compound  system  functional  remark  ¹¹⁵In nuclear quadrupole coupling constant (C_Q) [MHz]  asymmetry parameter of the nuclear quadrupole interaction
a-InGaZnO4 cooled at a rate of 3 × 10¹² K/s  In atom (with a share of the trapped electrons; neighbours O at 2.14, 2.31 and 2.35 Å; nearest metal Zn at 2.77 Å; 2.56 Å from the defect) at interstitial H (charge -1; as a hydroxyl; nearest metals Ga at 2.4 Å, In at 2.6 Å, Ga at 2.7 Å, Ga at 2.9 Å and Zn at 3.1 Å)  r²SCAN  such values missed their lab check, which had only other elements; a learned potential made the glass; metals trap two of the electrons, and in HSE06 such forms are almost never as stable as charge +1  -283  0.65